Computed values

## Σ59 (553)[1-10] symmetric tilt grain boundary in rock-salt MgO
r2SCAN results
shortest Mg-Mg distance: 2.61 Å
shortest Mg-O distance: 1.91 Å
shortest O-O distance: 2.65 Å